First-principles data

We ran rev-vdW-DF2 on H adatom on Ir(211) precovered with 1.8 CH2CHCH2 per nm² (1.09 nm² cell) and found that its shortest H–Ir bond length between adsorbate and surface is 1.80 Å.